We ran PBEsol on rescaled r2SCAN geometries on an additional He atom in a-Ti42Si8N50 (mean of the supercells, without zero-point correction) (remark: not checked against measurements; a cell of the glass isn't fully settled; the settled glass's own saddles weren't calculated, which makes the barrier unsure; for H in metallic glasses such barriers are mostly above the measured ones; a learned potential made the glass) and found that its E_a,perm per atom (He gas reference) is 2.41 eV.
When the second intermediate in the aqueous cleavage of the Si-Ge bond of SiH2(GeH3)-GeH3 (a cluster model of SiGe) by OH⁻ (1 further explicit water, etchant at 1 mol/L, associative path; at this point: with the bond broken and a new group on the center) is calculated with ωB97M-V/SMD//B3LYP-D4, the IAO net charge q(Si) of the central atom is 0.90 e, the IAO partial charge of the leaving germanium atom is -0.41 e and the bond order (Wiberg) of the new Si–O linkage is 0.77.
We ran HSE06 ΔSCF on an O atom (bonded to 3 Al at 1.77 to 1.92 Å; 4.6 Å from the defect's centre; 2.5 Å into the amorphous Al2O3 from the interface) at an O vacancy (charge +2; 0.1 Å into the amorphous Al2O3 from the interface) in a stack of HfO2 on Al2O3 (both amorphous) (remark: atoms' shifts narrowly missed their lab check; one small model of the interface; includes a wider rearrangement of the stack; atoms move off their sites; a lower structure may be missing) and found that its defect-induced shift in the O 1s binding energy of the same atom is 1.20 eV.
We ran HSE06-D3(BJ) on r2SCAN+rVV10 geometries on a bilayer of GaSe-type Ga2SSe (S-Ga-Ga-Se from the bottom) on ZrS2 in AbC CaaC stacking (site order bottom to top, uppercase = anion, coherently strained layers) (remark: not checked against measurements) and found that its potential step ΔV (upper minus lower vacuum) is 298.5 mV.
When an In atom (bonded to 6 O; 2.59 Å from the defect) at interstitial H (charge +1; as a hydroxyl; nearest metals In at 2.6 Å, In at 2.6 Å, In at 2.9 Å, In at 3.4 Å and In at 3.5 Å) in amorphous In-Zn oxide (In:Zn = 2:1) is calculated with LAK on r2SCAN geometries (remark: such values missed their lab check, which had only other elements; a learned potential made the glass), the quadrupole coupling constant C_Q of ¹¹⁵In is -213 MHz.
We ran DD-PBE0 on HSE06 geometries on Tc_{Ti} in antiferrodistortive STO (charge +2, spin 1/2, about C1 symmetry, nucleus: Ti with 6 O at 1.89 to 2.01 Å, 3.94 Å from the atom with the most spin) (remark: not checked against measurements; some of the distortion may be the host's own) and found that its nuclear quadrupole coupling constant C_Q of ⁴⁷Ti is 11.8 MHz.
When a C atom (in C12H29O4Zr; bonded to 3 H and C; one of 8 alike) of reacted Zr(OiPr)4 (turned into C12H29O4Zr (with H from the slab, on O)) on (101)-oriented α-cristobalite SiO2 with a single-silanol surface concentration of 4.9 × 10¹⁴ cm⁻² (θ = 0.61 nm⁻²) is calculated with HSE06 ΔSCF on r2SCAN+rVV10 geometries (remark: its lab check passed, but had no case like this; other products may be lower), the C 1s core ionization energy (relative to the vacuum level of the surface with no adsorbate, calibrated using one experimental peak) is 289.81 eV.
We ran ωB97M-V/SMD//B3LYP-D4 on the second intermediate in the aqueous cleavage of the Ti-N bond of TiF3-NH2 (a cluster model of the oxidised surface of a nitride of Ti) by H3PO4 (3 further explicit waters, etchant at 1 mol/L, a path on which the metal first binds the new group; at this point: with the bond whole and a new group other than water on the metal) and found that its Ti–N(leaving group) Wiberg bond index is 0.36, its IAO net charge q(Ti) of the central atom is 1.62 e and its IAO partial charge of the leaving nitrogen atom is -0.79 e.
When the F_{O}–La_{Zr} complex in zircon-type ZrSiO4 (charge +1, spin 1/2, about C1 symmetry, nucleus: Si with 4 O at 1.61 to 1.66 Å, 2.87 Å from the atom with the most spin) is calculated with DD-PBE0 on HSE06 geometries (remark: the defect's images may have set the spin's place; the isotropic part lacks core polarization), the isotropic part of the ²⁹Si hyperfine tensor is 13.1 MHz and the axial spin-dipolar term b of the ²⁹Si A-tensor (A∥ = a_iso + 2b) is -0.55 MHz.
We ran r²SCAN on interstitial B in amorphous Hf41Si11N48 (geometry-optimized from the largest cavities, site average) (remark: a learned potential made the glass) and found that its net Bader charge on B at the saddle point of the lowest-barrier jump is -0.46 e, its B Bader volume in the transition state for the lowest-barrier migration hop is 13.2 Å^3, its μ(B) at the saddle point, lowest-barrier hop is 0 μ_B and its minimum B–neighbour separation at the saddle point of the most facile hop is 1.64 Å.
We ran ωB97M-V/C-PCM//B3LYP-D4 on the aqueous InF2(H2O)-OIn(OH)2(H2O) + HCl reaction (In–O cleavage, In2O3 cluster model) (via initial addition of the incoming ligand to the metal, 1 M etchant as a preformed complex, 3 added explicit waters) (remark: this method missed its lab check; includes the metal's uptake of water; the metal may hold too few waters; forms with a further bridge, which can be much lower, were left out) and found that its Gibbs free energy change at 25 °C from the separated reactants to transition state 1 (In-Cl bond-forming step) is -122.2 kJ/mol, its free energy at 25 °C of the intermediate with the bond unbroken and a new non-aqua ligand on the metal centre, relative to the isolated reactants is -173.7 kJ/mol, its ΔG_TS2 relative to the free reactants (In-O breaking, T = 25 °C) is -131.9 kJ/mol and its relative free energy of the product complex (PC) at 25 °C, with the sum of the isolated reactants set to zero is -142.4 kJ/mol.
We ran HSE on interstitial H near the interface of SiO2 on Si0.75Ge0.25(110) strained to Si (depth of 4.3 Å in amorphous SiO2 from interface 1, 1 Si neighbor(s) in charge state +1, 1 Si neighbor(s) in charge state -1) (remark: one site in one model; one charge is only metastable; its rebonding leaves an atom further out short of a bond; this method missed its lab check) and found that its E_t − E_v (0/-1), a-SiO2 is 3.12 eV and its thermodynamic transition level (0/-1), energy below the conduction band minimum of amorphous SiO2 is 4.35 eV.
When the Hf_{Ga}–Va_{O} complex in monoclinic gallium(III) oxide (CN(Ga site) = 6 O at 2.00 Å on average, CN(O site) = 3 Ga at 1.87 Å on average, total moment 1 μ_B in the +2 charge state and 0 μ_B in the +1 charge state, using the metastable structure of the +2 charge state) is calculated with HSE (remark: one charge is never the lowest (negative U); the pair isn't bound at some charges; such values missed their lab check), the reorganization energy in charge state +2, from the optimized geometry of charge state +1 is 1.28 eV, the electron–phonon coupling strength (Huang–Rhys factor) in charge state +2, from the geometry of charge state +1 is 48, the effective mode energy in charge state +2, one-dimensional +2/+1 configuration coordinate is 22 meV, the reorganization energy in charge state +1, from the optimized geometry of charge state +2 is 1.47 eV, the electron–phonon coupling strength (Huang–Rhys factor) in charge state +1, from the geometry of charge state +2 is 45 and the effective mode energy in charge state +1, one-dimensional +2/+1 configuration coordinate is 28 meV.
We ran rev-vdW-DF2 on an ordered monolayer of the thiol C2H6S (R-SH → RS* + H*, R = ethyl, H* on a surface anion) on bare AlN(10-10) (2.59 molecules per nm², 2 per cell) and found that its number of adsorbate–surface bonds averaged over the molecules is 2 per molecule and its mean S_ads–Al_surf bond length is 2.47 Å.
We ran rev-vdW-DF2 on the band of the antisymmetric deformation of GeH3 bonded to Ge (2 modes per cell) at the reacting site after the step GeH4(g) → GeH3* + H* (at the two atoms of one dimer (bare Ge and bare Ge)) on bare Ge(001) slab with the (2×1) reconstruction (2.6 nm² surface cell) (remark: the product may have lower forms) and found that its harmonic vibrational frequency (intensity-weighted average) is 846 cm⁻¹.
When HNMe2 adsorbed on Si(111), with one F on each top Si atom (molecularly adsorbed at 0.87 per nm²) is calculated with HSE06-D3//r2SCAN+rVV10 (remark: not checked against measurements; an idealized termination), the adsorption energy, negative when adsorption is favourable is -0.55 eV.